crystal & system & theory & remark & result \\
\hline
bare copper(111) & reaction Ru(EtCp)(NC4H4) → C11H12NRu* + H* (by C-H scission; Ru(EtCp)(NC4H4) = (ethylcyclopentadienyl)(pyrrolyl)ruthenium) at a full inhibitor layer of aniline (bound by aniline → C6H6N* + ½ H2; 5.4 per nm²), less one molecule per cell,, surface cell area 1.48 nm² & rev-vdW-DF2//r²SCAN+rVV10 & not checked against measurements & reaction energy (from the separated reactants to the adsorbed products) 1.43 eV \\
bare W(110) & reaction Al(iBu)3 → C12H26Al* + H* (by C-H scission; Al(iBu)3 = triisobutylaluminium) at a full inhibitor layer of butanethiol (bound by BuSH → C4H9S* + ½ H2; 6.1 per nm²), less one molecule per cell,, 1.48 nm² cell & r²SCAN+rVV10 & an unconfirmed saddle; the reference layer relaxed to a lower form & reacting C-H distance at the transition state 1.61 Å; reacting H-W distance at the transition state 1.83 Å; reacting C-W distance at the transition state 2.47 Å \\
bare (100) face of TiN & (cyclopentadienyl)tris(dimethylamido)zirconium adsorbed on a full inhibitor layer of aniline (bound by aniline → C6H6N* + ½ H2; 4.5 per nm²), less one molecule per cell,, supercell area 1.78 nm², p$_{gas}$ = 10 Pa & transition-state theory on rev-vdW-DF2//r²SCAN+rVV10 & not checked against measurements; with estimated vibrations & log10 of the equilibrium fractional coverage by the intact molecule, ignoring reactions (250 °C) -9.2 \\
amorphous HfO$_2$ surface bearing 6.7 OH groups per nm² & reaction O-H* + InMe3 → O-InMe2* + CH4 (InMe3 = trimethylindium) at a full inhibitor layer of aniline (bound by aniline + OH* → C6H6N* + H2O; 4.2 per nm²), supercell area 1.19 nm², p$_{gas}$ = 10 Pa & transition-state theory on HSE06-D3(BJ)//r²SCAN+rVV10 & not checked against measurements; one patch of a glass that a learned potential made; with estimated vibrations & Arrhenius activation energy of the reaction from the adsorbed state (250 °C) 1.50 eV; log10 of the rate constant of the reaction from the adsorbed state in s⁻¹ (250 °C) -5.2; log10 of the reverse rate constant in s⁻¹ (250 °C) -6.9; log10 of the reaction probability per collision (250 °C) -16.1 \\
bare ruthenium(0001) & reaction Ru(tmm)(CO)3 → C7H5O3Ru* + H* (by C-H scission; Ru(tmm)(CO)3 = tricarbonyl(trimethylenemethane)ruthenium) at a full inhibitor layer of diethyl disulfide (bound by Et2S2 → 2 C2H5S*; 2.5 per nm²), surface cell area 1.57 nm² & rev-vdW-DF2//r²SCAN+rVV10 & not checked against measurements; the inhibitors move aside, over an unknown barrier & reaction energy (from the separated reactants to the adsorbed products) 0.25 eV \\
amorphous SiO$_2$ surface bearing 4.1 OH groups per nm² & reaction Ru(tmm)(CO)3 → Ru(tmm)(CO)2* + CO (Ru(tmm)(CO)3 = tricarbonyl(trimethylenemethane)ruthenium) at a full inhibitor layer of octylphosphonic acid (bound by OctPO3H2 + OH* → PC8H18O3* + H2O; 4.1 per nm²), surface cell area 1.45 nm² & ωB97M-V//r²SCAN+rVV10 & not checked against measurements; from a constrained structure, not a true saddle; one patch of a glass that a learned potential made; the slab has a lower form & transition-state energy (relative to the separated reactants) 5.35 eV; activation barrier (from the adsorbed state) 6.01 eV; shift of the transition-state energy by the inhibitor (inhibited less uninhibited surface, each at its best site) 4.51 eV \\